| Crystal | Symmetry | System | Theory | Remark | Result | experiment |
|---|---|---|---|---|---|---|
| (210) W2Sc surface | Fd-3m | - | r²SCAN | - | specific surface energy 2.7 J/m^2 | - |
| Na2Sb4O7 | C2/c | - | r2SCANh | - | ε∞ 3.60; frequency of the lowest-lying optic mode at the zone centre 40 cm⁻¹; max. Gamma-point phonon frequency (incl. LO/TO splitting) 748 cm⁻¹ | - |
| MnMoV4 | P4/mmm | - | r2SCAN+DMFT at 600 K with a fixed double counting | - | resistivity change with the assumed scattering rate scaled by 0.1 87 % | - |
| TiMgDy2O6 | P21/c | - | Boltzmann equation in r2SCAN | - | r2SCAN BTE coherent share of κ_lat at 300 K 9.62 %; ratio of largest to smallest principal lattice thermal conductivity at 300 K from the phonon Boltzmann equation at the r²SCAN level 1.09; lattice thermal conductivity along the least conductive direction at 300 K (r2SCAN) 5.01 W/m·K; mean relative phonon linewidth at 300 K (BTE, r2SCAN) 2.48 %; direction-averaged lattice contribution to the thermal conductivity at 300 K from Boltzmann transport theory at the r2SCAN level 5.16 W/m·K | - |
| ordered Sr0.5Ca0.5P | P-62m | temperature: 300, grain: 20 | Boltzmann equation in r2SCAN | - | direction-averaged lattice contribution to the thermal conductivity at 300 K from Boltzmann transport theory at the r2SCAN level 3.59 W/m·K; r2SCAN BTE phonon thermal conductivity κph in the direction of poorest heat conduction at 300 K 3.53 W/m·K; ratio of largest to smallest principal lattice thermal conductivity at 300 K from the phonon Boltzmann equation at the r²SCAN level 1.05; mean relative phonon linewidth at 300 K (BTE, r2SCAN) 2.00 %; r2SCAN BTE coherent share of κ_lat at 300 K 6.00 %; r2SCAN orientationally averaged lattice thermal conductivity κ_lat for 20 nm grains at 300 K 1.54 W/m·K | - |
| (001) WScC2 surface | I41/amd | - | r²SCAN | - | specific surface energy 1.3 J/m^2 | - |
| (001) Ga3Ba3As surface | Imm2 | - | r²SCAN | - | specific surface energy 0.3 J/m^2 | - |
| ScBiS2 | R-3m | - | r2SCAN+rVV10 | - | crystal density 5.42 g cm⁻³; energy relative to competing phases 49 meV per atom; E_coh 4.66 eV/atom; density of states at the Fermi level 0.14 per eV per atom | - |
| MgAgIn2 | P4/mmm | - | r²SCAN | - | mean atomic volume 21 Å^3/atom | - |
| Nd2O4 | C2/m | - | the Bethe-Salpeter equation (on r2SCAN's bands) | - | lowest singlet exciton binding energy from the Bethe–Salpeter equation 1.961 eV; exciton singlet–triplet splitting 1100.7 meV; oscillator strength f of the lowest-energy bright exciton, maximized over light polarization 0.7 per nm³; total oscillator strength f_tot of the first bright exciton 0.23 per nm³; energy difference ΔE between the first non-dark singlet state and the lowest singlet state 0.000 meV; first bright exciton energy above S1 0.000 meV | - |
| ZnCdSi2As4 | I-4 | - | r2SCAN+rVV10 | - | incompressibility 75 GPa | - |
| Ni3C | R-3c | - | r²SCAN | - | electrical resistivity of a square nanowire 8 nm wide at 300 K (r2SCAN, with any SOC correction) 29.6 μΩ·cm; Drude momentum relaxation time of electrons at 300 K in r2SCAN, with any spin-orbit coupling correction included 12.6 fs; phonon-limited resistivity at 77 K from the Ziman formula (r2SCAN, including any spin-orbit correction) 3.94 μΩ·cm; ħω_p (r2SCAN, incl. any SOC correction) 3.71 eV; d ln ρe-ph/dT at T = 300 K (r2SCAN, SOC-corrected where applicable) 0.384 % per K; maximum-to-minimum directional resistivity ratio from r2SCAN with any spin-orbit coupling correction 1.54 | - |
| NbZrN2 | P4/mmm | - | r²SCAN | - | E_f -1.5 eV/atom | - |
| GaCdSbTe | R3m | temperature: 300 | Boltzmann equation in r2SCAN+rVV10 | - | average lattice thermal conductivity at 300 K (r2SCAN+rVV10) 6.99 W/m·K; r2SCAN BTE phonon thermal conductivity κph in the direction of poorest heat conduction at 300 K 6.08 W/m·K; ratio of largest to smallest principal lattice thermal conductivity at 300 K from the phonon Boltzmann equation at the r²SCAN level 1.22; mean relative phonon linewidth at 300 K (BTE, r2SCAN) 1.27 %; r2SCAN BTE coherent share of κ_lat at 300 K 0.66 % | - |
| beta-NaFeO2-type magnesium silicon nitride | - | temperature: 300, mass of: Si, mass: 72.6 | Boltzmann equation in the hybrid HSE06, with Si's mass set to 72.6 | - | wave-like tunneling fraction of κL at 300 K from the HSE06 Boltzmann transport equation with one element's atomic mass altered 0.50 %; relative contribution of four-phonon processes to the scattering of heat-carrying modes at 300 K, from the HSE06 Boltzmann transport equation with the atomic mass of one element modified 1.9 %; MFP above which phonons carry half of the heat at 300 K (HSE06 Boltzmann transport, mass of one element altered) 230.1 nm; a-axis phonon thermal conductivity κph at T = 300 K from HSE06 Boltzmann transport with one element's mass artificially changed 57.40 W/m·K; lattice thermal conductivity along the b axis at 300 K from the Boltzmann transport equation in HSE06 with the atomic mass of one element changed 64.79 W/m·K; c-axis κL at 300 K (HSE06, phonon BTE, one element's mass modified) 65.78 W/m·K | - |
| B-ditantalum pentoxide | - | - | r2SCAN+rVV10 | - | maximum M2 (longitudinal acoustic mode) 4.92 10⁻¹⁵ s³/kg; largest Brillouin scattering figure of merit n⁷p²/ρv 267 10⁻⁹ m² s/kg; pressure coefficient of the mean refractive index 3.01 10⁻³ per GPa; max. stress optical coefficient (SOC) 11.06 per TPa | - |
| AgRh2La6 | P-31m | - | r²SCAN | - | calculated VBM–CBM gap 0.0 eV | - |
| (31-1) Cu3Pd4 surface | C2/m | - | r²SCAN | - | work function Φ 5.0 eV | - |
| (0001) Ge2Sb2Se5 surface | P-3m1 | - | r²SCAN | - | VBM depth below vacuum 5.3 eV | - |
| (001) AlW surface | P4/nmm | - | r²SCAN | - | work function Φ 3.7 eV | - |
| AuSeO3 | P-1 | - | r2SCAN with independent particles and HSE06's gap, where absorption reaches 1 per μm | by direct transitions alone, 0.29 eV above the indirect gap | absorption onset (α = 1 μm⁻¹) 2.80 eV | - |
| BiGa2AlB4O12 | C2 | - | r²SCAN | - | r2SCAN-calculated ε_inf 3.63 | - |
| InHf | P4/mmm | - | r²SCAN | - | shear modulus 60 GPa; E-modulus 152 GPa | - |
| Ir2La5O12 | C2/m | - | r²SCAN | - | crystal density 7.20 g cm⁻³; energy relative to competing phases -24 meV per atom; E_coh 6.39 eV/atom | - |
| MnPtAl | P63/mmc | - | r2SCAN+DMFT at 600 K with a fixed double counting | - | resistivity change with the assumed scattering rate scaled by 0.1 4 %; paramagnetic-state power factor at 600 K from dynamical mean-field theory 2.4 μW/(cm K²) | - |
| tetragonal calcium titanium trioxide perovskite | - | - | HSE | - | ε∞ 5.04; frequency of the lowest-lying optic mode at the zone centre -106 cm⁻¹; max. Gamma-point phonon frequency (incl. LO/TO splitting) 862 cm⁻¹ | CaTiO3 (perovskite, Pnma): electronic permittivity 6.3 |
| Bi3InSe6 | R3m | - | AMSET (on HSE06's bands) | - | μn (photodiode) 169.5 cm2/V·s; hole drift mobility in the photodiode 65.6 cm2/V·s | - |
| Cu3EuO4 | Pm-3n | - | r2SCAN+U | - | incompressibility 164 GPa | - |
| V2Lu2O7 | C2/m | - | r²SCAN | the magnetic order is undecided | net magnetization 0.2 μB/atom | V2Lu2O7 (pyrochlore, Fd-3m): saturation moment per atom 0.169 μB (4.2 K) |
| ScAgO2 | P63/mmc | - | PBEsol, with the gap widened to HSE06's | - | electronic dielectric constant with a scissor shift to the HSE06 band gap 5.1; static dielectric constant with the band gap corrected to the HSE06 value 12.8 | - |
| Mg3In2Se6 | R-3m | temperature: 300 | derived from AMSET without the carriers' screening of phonons (r2SCAN's bands fitted to HSE06's, with spin-orbit coupling), and from the phonons' Boltzmann equation (r2SCAN+rVV10) | - | peak n-type ZT at 600 K with the lattice thermal conductivity scaled from 300 K 0.079 | - |
| Mg2CoV2O8 | Cmce | - | r2SCAN+U | - | incompressibility 124 GPa | - |